Simulation summary

Within r²SCAN+rVV10, a surface Mo atom (bonded to 10 Mo, and to O and C of the adsorbate; 0.1 Å above the adsorbate-free surface's top heavy atom; one of 3 alike) beside intact adsorbed Mo(CO)6 on bare Mo(110) (coverage 0.89 per nm²) (remark: partly dissociated, with a bond stretched by over 18%) is found to have a shortest bond length Mo-Mo of 2.65 Å, a longest bond length Mo-Mo of 3.30 Å, a bond length Mo-O (to the adsorbate) of 2.12 Å and a bond length Mo-C (to the adsorbate) of 2.28 Å.